DFT results

Formula	Case	Method	Remark	Result
clean Cu(111)	S atom (bonded to C and S, and to Cu of the surface; one of 2 alike) of intact adsorbed Me2S2, surface coverage 1.14 nm⁻²	r2SCAN ΔSCF on r2SCAN+rVV10 geometries	its lab check passed, but had no case like this; at best metastable, as a reacted form is lower	core-level S 2p3/2 binding energy (from the Fermi level, calibrated to one measured line) 163.51 eV
zinc-blende ZnS(110) surface with one H₂S for every top-layer Zn, a third of them dissociated into SH and H	surface S atom (bonded to H and Zn, and to Zn of the adsorbate; 0.1 Å below the adsorbate-free surface's top heavy atom; one of 2 alike) beside the adsorbed product of the step S-H* + ZnEt2 → S-ZnEt* + C2H6, surface coverage 0.82 nm⁻²	HSE06 ΔSCF on r2SCAN+rVV10 geometries	its lab check passed, but had no case like this; the surface is metastable, as it has a lower form; the product may have lower forms	core-level S 2p3/2 binding energy (from the vacuum level of the adsorbate-free surface, calibrated to one measured line) 167.00 eV; core-level S 2p3/2 binding-energy shift (relative to the substrate's own line) 0.64 eV
Ir(111), with a quarter layer of O in fcc hollows (2×2)	S atom (in OS; bonded to O, and to O and Ir of the surface) of reacted SOCl2 (split into ClOS (on Ir and O) and Cl (on Ir)), coverage 0.98 per nm²	RPBE ΔSCF on r2SCAN+rVV10 geometries	other products may be lower	core-level S 2p3/2 binding energy (from the Fermi level, calibrated to one measured line) 165.26 eV
SiO₂ film on the Si(110) substrate	added S atom (bonded to 1 H at 1.34 Å and 1 Si at 2.11 Å with an angle of 95°; 2.8 Å into the amorphous SiO2 from the interface) at a Si dangling bond (backed by two O and one Si) with added SH (charge 0; 2.1 Å into the amorphous SiO2 from the interface) in a stack	PBEsol ΔSCF on HSE06 geometries	atoms' shifts narrowly missed their lab check; one small model of the interface	core-level S 2p3/2 binding energy (from the valence band maximum of Si, calibrated to one measured line) 162.70 eV
4H-SiC/SiO₂ heterostructure formed on the polar faces	added S atom (bonded to 1 H at 1.34 Å and 2 Si at 2.27 to 2.42 Å; 1.3 Å into the amorphous SiO2 from the interface at the Si face (0001) of 4H-SiC) at a Si dangling bond (backed by three C) with added SH (charge 0; 0.8 Å into the amorphous SiO2 from the interface at the Si face (0001) of 4H-SiC) in a stack	HSE06 ΔSCF	atoms' shifts narrowly missed their lab check; one small model of the interface	core-level S 2p3/2 binding energy (from the valence band maximum of 4H-SiC, calibrated to one measured line) 161.28 eV
amorphous HfO₂ with 6.7 OH groups/nm²	S atom (in a molecule with no bond to the surface; bonded to 3 O and C) of intact adsorbed MeSO3H, surface coverage 0.84 nm⁻²	r2SCAN ΔSCF on r2SCAN+rVV10 geometries	its lab check passed, but had no case like this; one small patch, and a learned potential made the glass; at best metastable, as a reacted form is lower	core-level S 2p3/2 binding energy (from the vacuum level of the adsorbate-free surface, calibrated to one measured line) 173.29 eV